## trigonal Ag2CaSeTe [P3m1, No. 156], on the lattice of SrAg2SeTe
HSE06 results
mean distance to the closest neighbouring atom: 2.892 Å
avg. NN distance at the Ca site (12 neighbors): 3.551 Å

## Zr2Se [P63/mmc], +0.5% biaxial strain in the (11-20) plane
GFN1-xTB (tight binding) results
remark: doubtful: it relaxed to a cell whose proportions differ from the given one's by over 8%
DOS within ~0.2 eV of E_F: 4.099 states/eV per atom
E_strain: 0.995 meV per atom
average in-plane stress (tensile positive): 0.408 GPa